At the HSE06 level, the Pt_Ga defect in zinc blende gallium monophosphide (charge +1, spin 1, about Cs symmetry, nucleus: P with 1 Pt at 2.32 Å and 3 Ga at 2.37 to 2.41 Å, 2.32 Å from the atom with the most spin, mean of 2 alike) (remark: the ground state is unsure; the isotropic part lacks core polarization) shows an isotropic ³¹P hyperfine coupling a of 60.9 MHz and an axial ³¹P hyperfine coupling b (A∥ = a + 2b) of 31.7 MHz.

According to PBEsol on HSE06 geometries, the P_Si-P_Si associate in zircon-type hafnium(IV) silicate (charge -1, spin 1/2, about C1 symmetry, nucleus: P with 4 O at 1.68 to 1.74 Å and 1 P at 2.23 Å, part of the defect and with the most spin) (remark: this charge is never the stable one; the isotropic part lacks core polarization; in a test radical the isotropic part was over 25% off the all-electron value) has an isotropic ³¹P hyperfine coupling a of 2572 MHz and an axial ³¹P hyperfine coupling b (A∥ = a + 2b) of 106 MHz.